- La in place of Al at the 180° domain wall on (10-10) in wurtzite AlN, the zigzag inversion boundary IDB*, charge 0, one defect per 185 Å² of wall: r²SCAN+rVV10 (remark: not checked against measurements) absolute energy difference between the two domains 0.000 eV